We ran r2SCAN, static, by perturbation theory on NaLuOsH6 [F-43m] and found that its static Kurtz–Perry effective NLO coefficient dKP is 14.76 pm/V and its maximum static SHG coefficient for parallel polarizations is 20.16 pm/V.
When Y2(CO3)2(SO4) [C2] is calculated with r2SCAN, static, by perturbation theory, the static Kurtz–Perry effective NLO coefficient dKP is 2.74 pm/V and the maximum static SHG coefficient for parallel polarizations is 4.16 pm/V.